Task: estimate the scalar-relativistic r²SCAN result for a pair of neutral In and Re atoms in vacuum (lowest electronic state found, classical scattering by the repulsive part of the potential, In striking Re at rest, by laboratory energy) (remark: not checked against measurements).
Answer: nuclear stopping cross-section ε<sub>n</sub> at an incident energy of 162 eV 423 eV Å², nuclear stopping cross-section ε<sub>n</sub> at an incident energy of 485 eV 816 eV Å², nuclear stopping cross-section ε<sub>n</sub> at an incident energy of 1617 eV 1570 eV Å² and nuclear stopping cross-section ε<sub>n</sub> at an incident energy of 4850 eV 2670 eV Å²

Q: What does DFT (r2SCAN) give for an O atom (bonded to 2 In and 1 Ga; 3.25 Å from the defect) at interstitial H (charge +1; as a hydroxyl; nearest metals Ga at 2.3 Å, Ga at 2.4 Å, Ga at 2.6 Å, Zn at 2.7 Å and In at 2.7 Å) in amorphous In-Ga-Zn-O (In:Ga:Zn = 2:2:1) (remark: such values missed their lab check; a learned potential made the glass)?
A: The oxygen-17 quadrupolar coupling C_Q is 4.29 MHz and the EFG asymmetry parameter η is 0.30.

Task: estimate the DD-PBE0 result for F interstitial in amorphous In-Ga-Zn-O (In:Ga:Zn = 2:3:1) (at a site where it rests at charge -1 as a fluoride ion, with F bonded to Ga at 2.06 Å, In at 2.16 Å, Ga at 2.27 Å, Fermi level at the conduction band minimum, against ½F2) (remark: a learned potential made the glass; not checked against measurements; one site in one model).
Answer: formation energy in charge state -1 -3.83 eV

Q: What does hybrid DFT (HSE06) give for v<sub>Si</sub>-P<sub>Si</sub> in 4H-SiC [P6<sub>3</sub>mc, No. 186] (4H polytype, charge -2, spin 1/2, on the hexagonal site of Si and the quasi-cubic site of Si, about C1 symmetry, nucleus: Si with 4 C at 1.83 to 1.91 Å, 1.83 Å from the atom with the most spin, the lower in isotropic coupling's size of 2 such) (remark: the isotropic part lacks core polarization)?
A: The eigenvalue of A(²⁹Si) closest to zero is 30.1 MHz, the intermediate-magnitude principal value of the ²⁹Si hyperfine tensor is 30.2 MHz and the silicon-29 hyperfine interaction along the principal axis of strongest coupling is 32.1 MHz.

Task: estimate the unimolecular rate theory on ωB97M-V//PBE0-D3(BJ) result for gaseous cyclo[C(CHCH3)CHCHCHCH] (10 Pa in 100 Pa of N2) (remark: this method missed its lab check on main-group rates; faster routes may be missing).
Answer: lg(k<sub>upper</sub> / s⁻¹) at 100 °C, one-step unimolecular decomposition, sum over channels -29.6, lg(k<sub>upper</sub> / s⁻¹) at 200 °C, one-step unimolecular decomposition, sum over channels -19.8, lg(k<sub>upper</sub> / s⁻¹) at 300 °C, one-step unimolecular decomposition, sum over channels -13.4, lg(k<sub>upper</sub> / s⁻¹) at 400 °C, one-step unimolecular decomposition, sum over channels -8.9 and temperature at which the upper bound on the total single-step unimolecular decomposition rate constant reaches 0.01 s⁻¹ 645 °C

Task: estimate the DFT (PBEsol) result for the band of the Si-N stretch of N bonded to Hf and two Si (mixed with the Hf-N stretch of N bonded to Hf and two Si; skeletal bend at Si bonded to four N; one mode per cell) at the reacting site after the step Hf(NEtMe)4 → Hf(NEtMe)3* + NEtMe* on bare beta-Si<sub>3</sub>N<sub>4</sub> (0001) (1.5 nm² cell) (remark: such values missed their lab check in r2SCAN+rVV10; the product may have lower forms; less sure, as it couples to atoms that were held).
Answer: harm. freq. 742 cm⁻¹

Task: estimate the RPBE ΔSCF on r²SCAN+rVV10 geometries result for an N atom (bonded to O, and to 3 W of the surface) of intact adsorbed NO on clean W(110) surface (coverage 0.88 per nm²) (remark: its lab check passed, but had no case like this; at best metastable, as a reacted form is lower).
Answer: E<sub>B</sub>(N 1s) (E<sub>F</sub> = 0, calibrated to one experimental line) 398.30 eV

Q: What does r²SCAN-D4//ωB97X-D3(BJ) give for the gas-phase reaction e + BClBr<sub>2</sub> → BBr<sub>2</sub> + Cl⁺ + 2e (remark: not checked against measurements)?
A: The thermochemical threshold E<sub>th</sub>(0 K) is 17.91 eV.

Task: estimate the DFT (r2SCAN) result for a free-standing 1.71 nm thick (100) film of PtAl [P213] (14 atomic layers, both faces Al/Pt-terminated and cut 0.92 Å above the next Al/Pt layer).
Answer: electronic density of states at the Fermi energy, N(E<sub>F</sub>) 0.155 states/(eV atom)

Q: What does ωB97X-D3(BJ) give for the entrance-channel complex of the gas-phase WCl<sub>5</sub> + c-(OSiH<sub>2</sub>OSiH<sub>2</sub>OSiH<sub>2</sub>) → W(OSiH<sub>2</sub>OSiH<sub>2</sub>OSiH<sub>2</sub>Cl)Cl<sub>4</sub> reaction (doublet; second reactant: a molecular model of a siloxane ring of three Si; surface modeled: silica)?
A: The silicon–chlorine distance for the bond that the reaction forms is 3.10 Å and the Mayer bond order of the Si–Cl bond formed in the reaction is 0.09.

Q: What does optB86b-vdW on r²SCAN geometries give for dissolved Mn in TaC [Fm-3m] (rich limits set by the pure elements or spontaneous vacancies, ignoring other compounds) (remark: not checked against measurements)?
A: The activation energy for interstitial diffusion at equilibrium under Ta-rich conditions, referenced to the most stable site is 5.91 eV and the activation energy for interstitial diffusion at equilibrium under C-rich conditions, referenced to the most stable site is 6.50 eV.

Task: estimate the transition-state theory on rev-vdW-DF2//r²SCAN+rVV10 result for the reaction HfCl4 → HfCl3* + Cl* at a full inhibitor layer of N,N-dimethylaniline (bound by PhNMe2 → C8H10N* + ½ H2; 1.9 per nm²) on clean Ru(0001) surface (1.57 nm² cell, gas at 10 Pa) (remark: not checked against measurements; from a constrained structure, not a true saddle; the inhibitors move aside, over an unknown barrier; the top may be a constrained point on the way into the layer; with estimated vibrations).
Answer: Arrhenius activation energy at 250 °C, relative to the adsorbed state 1.59 eV, log10 of the rate constant from the adsorbed state in s⁻¹ at 250 °C -2.3, log10(k<sub>rev</sub>/s⁻¹) at 250 °C 5.5 and log10 of the forward rate per site in s⁻¹ at 250 °C, ignoring the reverse reaction -10.8

Q: What does hybrid DFT (HSE06) give for the N_O substitution in the TiN(001)/amorphous Al<sub>2</sub>O<sub>3</sub>/TiN(001) sandwich containing 5.2 extra O per nm² (9.0 Å from the electrode's outer plane at interface 1, in the amorphous Al2O3, at a site bonded to 3 Al, 8.6×10¹³ per cm²) (remark: one site in one model; another charge is nearly as low)?
A: The charge state at the electrode Fermi level is 0.00 e, the Bader electron transfer from the defect to the electrode is 0.01, the N–Al bond length, the shortest bond of the N atom is 1.86 Å and the Q<sub>Bader</sub>(N) is -1.67 e.

Q: What does hybrid DFT (HSE06) give for the Zn<sub>Ge</sub> defect in cristobalite-like GeSe<sub>2</sub> [I-42d, No. 122] (remark: the host's gap may be too narrow)?
A: The ε(0/-2) − E<sub>v</sub> is 1.12 eV and the E<sub>c</sub> − ε(0/-2) is 1.35 eV.

Q: What does DFT (r2SCAN) give for a Zn atom (bonded to 4 O; 3.68 Å from the defect) at interstitial H (charge -1; as H on metal; nearest metals Zn at 1.7 Å, Zn at 1.7 Å, In at 3.0 Å, In at 3.2 Å and Ga at 3.3 Å) in amorphous In-Ga-Zn-O (In:Ga:Zn = 3:1:2) (remark: not checked against measurements; a learned potential made the glass; the structure isn't a minimum in HSE06; usually not the lowest form at this charge; includes a lasting rearrangement of the glass; without the cell's charged background, about 0.2 eV higher per unit of positive charge; with the core hole its sign may differ)?
A: The Zn 1s XPS binding energy shift (initial-state approximation) referenced to the mean of all Zn sites in the defect-free film is -0.40 eV and the Zn 1s BE shift (initial state only, same atom, defective minus pristine) is -0.06 eV.

Task: estimate the DD-RSH-CAM result for the Si<sub>F</sub> defect in fluorite CaF<sub>2</sub> (remark: the host's gap may be too wide).
Answer: ε(+3/+2) − E<sub>v</sub> 8.35 eV, E<sub>c</sub> − ε(+3/+2) 4.99 eV, ε(+2/+1) − E<sub>v</sub> 8.74 eV, E<sub>c</sub> − ε(+2/+1) 4.60 eV, ε(+1/-1) − E<sub>v</sub> 9.66 eV and E<sub>c</sub> − ε(+1/-1) 3.68 eV

Task: estimate the binary-encounter-Bethe (BEB) theory on Hartree-Fock orbitals with an ωB97M-V threshold result for gaseous MoCp (name: (cyclopentadienyl)molybdenum) (remark: not checked against measurements; Hartree-Fock's electronic state may differ from DFT's).
Answer: electron-impact total ionization cross section (TICS) at 8 eV 0.662 Å², electron-impact total ionization cross section (TICS) at 10 eV 1.61 Å², electron-impact total ionization cross section (TICS) at 12 eV 2.92 Å², electron-impact total ionization cross section (TICS) at 15 eV 4.80 Å², electron-impact total ionization cross section (TICS) at 20 eV 8.11 Å² and electron-impact total ionization cross section (TICS) at 30 eV 12.6 Å²

Task: estimate the r²SCAN with semicore states result for an O atom (bonded to 1 In and 3 Zn at 1.91 to 2.26 Å) in amorphous In-Ga-Zn oxide (In:Ga:Zn = 1:1:2) (defect-free, quenched sample 5) (remark: such values missed their lab check; a learned potential made the glass).
Answer: oxygen-17 quadrupolar coupling C_Q 2.39 MHz

Task: estimate the r²SCAN + Boltzmann transport with a constant relaxation time result for Mg<sub>2</sub>Hg [Pnma, No. 62] (r2SCAN structure, axes b < a < c) (remark: this method missed its lab check on Hall coefficients for a constant mean free path; the mean Hall coefficient's sign depends on the scattering that is assumed).
Answer: ordinary Hall coefficient R<sub>0</sub> at 295 K in a weak field parallel to a (negative for electron-like carriers) 2.04 ×10⁻¹⁰ m³/C, ordinary R<sub>H</sub> at 295 K (H ∥ b, low-field limit, negative if electron-like) 0.111 ×10⁻¹⁰ m³/C, low-field ordinary Hall coefficient R<sub>H</sub> at 295 K for B ∥ c 2.24 ×10⁻¹⁰ m³/C and ordinary R<sub>H</sub> at 295 K (low-field limit, directional average, negative if electron-like) 1.47 ×10⁻¹⁰ m³/C

Q: What does CCSD(T)//PBE0-D3(BJ) give for the gas-phase reaction BH2(OSiMe3) → BH + SiMe3(OH) (remark: not checked against measurements)?
A: The reaction enthalpy at 298 K is 473.6 kJ/mol.

Task: estimate the a collision-limit estimate on r²SCAN-D4//PBE0-D3(BJ) result for the gas-phase reaction Pd(PF3)4 → Pd(PF3)3 + PF3 (remark: not checked against measurements).
Answer: upper limit of log10 k∞ (k∞ in s⁻¹) at 200 °C 10.3 and upper limit of log10 k∞ (k∞ in s⁻¹) at 300 °C 12.2

Q: What does r²SCAN+rVV10//rev-vdW-DF2 give for the decomposition of chemisorbed or physisorbed CH<sub>3</sub>NCH<sub>2</sub> to surface-bound CH<sub>2</sub>NCH<sub>2</sub> and H on Ni/Si-terminated NiSi(111) (remark: the same calculation in rev-vdW-DF2 missed its lab check)?
A: The intrinsic activation energy of the surface step, from the adsorbed reactant is 1.10 eV and the transition-state energy referenced to the vapor-phase reactant is -1.65 eV.

Task: estimate the hybrid DFT (HSE06) result for a peroxide center from intrinsic hole trapping in amorphous In<sub>2</sub>O<sub>3</sub> (q = +2) (on atoms within a few Å of an O site at the top of the valence band, originally bonded to In at 2.05 Å, In at 2.07 Å, In at 2.08 Å) (remark: a learned potential made the glass; not checked against measurements, and a related check on crystals missed; one site in one model; includes a lasting rearrangement of the glass).
Answer: E<sub>c</sub> − ε(+2/0) 1.09 eV and ε(+2/0) − E<sub>v</sub> 0.95 eV

Q: What does rev-vdW-DF2//r²SCAN+rVV10 give for the removal of one surface atom as SiHCl2(g) on Si(110)-H surface (one H on each top Si atom) at an adsorbed HCl coverage of 2.4 per nm² (1.25 nm² cell) (remark: not checked against measurements; a rebuilt layer, which a real surface needn't reach; an upper bound)?
A: The E<sub>rem</sub>, lowest value among the sites found, any ligands sourced from the surface is 3.21 eV.

Q: What does ωB97M-V//ωB97X-D3(BJ) give for the gas-phase DEA pathway from GeH<sub>2</sub>(GeH<sub>3</sub>) to the fragment anion GeH<sub>3</sub>⁻ and its neutral counterpart GeH<sub>2</sub> (remark: not checked against measurements)?
A: The thermochemical threshold E<sub>th</sub>(0 K) is 0.17 eV.

Task: estimate the scalar-relativistic LDA result for a pair of neutral Co and Bi atoms in vacuum (lowest electronic state found, relative to the separate atoms) (remark: not checked against measurements; lacks spin-orbit coupling, which matters here).
Answer: E<sub>int</sub> at R = 1.6 Å 9.493 eV, E<sub>int</sub> at R = 1.8 Å 1.219 eV, E<sub>int</sub> at R = 2 Å -1.867 eV and E<sub>int</sub> at R = 2.2 Å -2.948 eV

Q: What does HSE06 on r²SCAN geometries give for an O atom (bonded to 2 In and 1 Ga at 1.84 to 2.18 Å) (the higher in coupling of 2 such) in a-InGaO (In:Ga = 1:1) (defect-free, quenched sample 3) (remark: such values missed their lab check; a learned potential made the glass; the sign means little, as η is near 1)?
A: The oxygen-17 quadrupolar coupling C_Q is 4.86 MHz.

Q: What does HSE06-D3(BJ)//r²SCAN+rVV10 give for the reaction Ge2H6(g) → Ge2H5* + H* (dissociative adsorption) at the two atoms of one dimer (bare Ge and bare Ge) on H-terminated Si(001)-(2×1) except at the reaction site (2.36 nm² cell) (remark: r2SCAN+rVV10 missed its lab check on barriers)?
A: The forward reaction barrier from the adsorbed state is 0.58 eV, the E<sub>TS</sub> − E(separated reactants) is -0.13 eV, the reverse barrier is 2.17 eV and the overall energy barrier (largest rise from any state to a later one) is 0.58 eV.

Q: What does DFT (PBEsol) give for cluster of 3 Ru atoms on freestanding single-layer MoS<sub>2</sub> with one S vacancy per 16 top-layer S sites (lowest form found, unreacted with the surface) (remark: the same calculation in r2SCAN+rVV10 missed its lab check)?
A: The energy per atom relative to the bulk metal is 2.34 eV and the E<sub>b</sub> = (E<sub>slab</sub> + n E<sub>atom</sub> − E<sub>cluster</sub>/slab)/n is 5.43 eV.

Q: What does DD-PBE0 on r²SCAN geometries give for an extra Cs atom in amorphous SiO2 (Fermi level at mid-gap) (remark: not checked against measurements; a learned potential made the glass)?
A: The energetically favored charge state is 1 e.

Task: estimate the ωB97M-V/SMD//B3LYP-D4 with no outer waters result for the aqueous equilibrium [Ce(H2O)9]⁴⁺ + C2H4NO2⁻ ⇌ [Ce(C2H5NO2)(OH)(H2O)5]³⁺ + 3 H2O (ligand, in any protonation state: glycinate) (remark: this method missed its lab check; the method's mean absolute error on like measurements is 8.1 log units).
Answer: log10 K<sub>assoc</sub> at T = 25 °C 27.1 and ΔG°_rxn(25 °C) -154.5 kJ/mol

Task: estimate the DFT (r2SCAN) result for F<sub>i</sub>-W<sub>In</sub> in InGaZnO<sub>4</sub> [P2/m, No. 10] (Ga and Zn ordered in rows, charge +2, on the In site with 6 O at 2.17 to 2.23 Å, atom: O with 1 W at 1.75 Å, 1 Zn at 2.08 Å and 1 F at 2.24 Å, 1.8 Å from the defect).
Answer: QTAIM atomic charge of O in the ground state -1.01 e and change in O Bader charge relative to the perfect crystal 0.27 e